Simulation summary

When Ga4LuN5 in I4/m, No. 87 is calculated with PET-OMAD-S+D3(BJ) (machine-learned potential), the average volume per atom is 10 Å3/atom.
We ran PBEsol on ZnPd5 in C2/m, No. 12 and found that its average volume per atom is 14 Å3/atom.
We ran PBEsol on InCuPd2 in I4/mmm, No. 139 and found that its average volume per atom is 15 Å3/atom.
We ran MS1 on Sn2Cu in I4/mcm, No. 140 and found that its average volume per atom is 20 Å3/atom.